Simulation summary

Within PBEsol, Zn2Hg4TeSe5 (Cm) is found to have an arithmetic mean of the Voigt and Reuss shear moduli of 17.17 GPa, an E_VRH of 46.48 GPa, a largest normal-mode wavenumber at the simulation cell's Brillouin-zone center of 213.3 cm-1, a VRH Poisson's ratio of 0.353, a longitudinal wave velocity of the polycrystalline aggregate of 3.207 km/s and a polycrystalline shear wave velocity of 1.528 km/s.

Within r2SCAN, Mo2RhPt (Pmmm) is found to have a ΔHf of -0.26 eV atom⁻¹.